Simulation summary

crystal & case & method & remark & result \\
\hline
Ca-Ti co-doped h-BN-like AlN (16.7% Ca, 16.7% Ti of cation sites), constrained to be planar & clamped to the wurtzite phase's (0001) plane at +3% biaxial strain, one quasi-random Al32Ca8Ti8N48 cell & r2SCAN+rVV10 & - & cell volume per cation 21.40 Å^3; axial ratio 1.318; mean in-plane stress (tensile positive) -10.0 GPa \\
O_i near the a-HfO$_{2}$/a-Al$_{2}$O$_{3}$ interface & 0.3 Å into the amorphous Al2O3 from interface 2, bonded to 2 Al + 1 Hf at charge 0, bonded to 2 Al + 1 Hf at charge -2 & DFT-HSE06 & one site in one model; a metastable level; this method missed its lab check; includes rebonding & vertical trap level E$_{T}$ − E$_{V}$(a-HfO$_{2}$) for charge -1 → 0 -0.11 eV; reorganization energy in the final charge state, q = -1 → 0 2.65 eV; mass-weighted structural difference between the equilibrium geometries in charge states 0 and -1 4.1 amu^½ Å \\
clean Si(111)-2×2 adatom surface & reaction InCH3(g) → InCH3* (adsorption of a growth species), 1.54 nm² cell & HSE06-D3(BJ)//r2SCAN+rVV10 & not checked against measurements; includes a rearrangement of the surface & adsorption energy (negative values indicate binding) -2.18 eV \\
pristine RuAl(110) & ordered monolayer of the phosphonic acid C11H26NO3P (R-PO(OH)2 → RPO3H* + ½ H2, R = 11-aminoundecyl), 3.99 molecules per nm², 1 per cell & rev-vdW-DF2 & this kind of calculation missed its lab check; r2SCAN+rVV10's magnetism here may be an artefact; such tilts were far too large & polar angle of the tail axis measured from the substrate normal 46 ° \\
the aqueous reaction HCl + Sc(OH)2(OScCl2(H2O))(H2O) → ScCl3(H2O) + Sc(OH)3(H2O) & undissociated molecules at 1 mol/L in pure water, no explicit solvent & r2SCAN-D4/SMD//B3LYP-D4 & checked against only a few measurements & ΔG at 25 °C -4.5 kJ/mol \\
wurtzite gallium nitride & indium-lithium pair ($\mathrm{In_{Ga}}$–$\mathrm{Li_{Ga}}$), charge -1, spin 1/2, about Cs symmetry, nucleus: N with 3 Ga at 1.94 Å and 1 Li at 2.36 Å, with the most spin & PBEsol on HSE06 geometries & - & ¹⁴N Fermi contact hyperfine constant 17.1 MHz; ¹⁴N anisotropic hyperfine constant b (A∥ = a + 2b) 23.9 MHz; ¹⁴N quadrupole coupling constant e²qQ/h 1.88 MHz; local spin population from Voronoi analysis 0.515 electrons \\
non-crystalline Hf$_{2}$Si$_{2}$O$_{5}$N$_{2}$ & one H2 molecule, at one cell's lowest site, centred 2.54 Å from the nearest atom of the undisturbed glass, closest contact H to N 2.41 Å & PBE0-D3(BJ) on r2SCAN+rVV10 geometries & not checked against measurements; a learned potential made the glass & E(host + dissolved gas) − E(host) − E(free gas) -0.14 eV \\
aqueous-phase conversion of [Ce(H$_{2}$O)$_{8}$]³⁺ to [Ce(C$_{5}$HF$_{6}$O$_{2}$)(H$_{2}$O)$_{6}$]²⁺ by uptake of C$_{5}$HF$_{6}$O$_{2}$⁻ and loss of 2 H$_{2}$O & ligand, in any protonation state: hexafluoroacetylacetonate & r2SCAN-D4/SMD//B3LYP-D4 with no outer waters & the same calculation in ωB97M-V/SMD missed its lab check; the method's mean absolute error on like measurements is 10.1 log units; Ce's f orbital was held fixed, which can move it by several kJ/mol & log K for binding at 25 °C 6.8 \\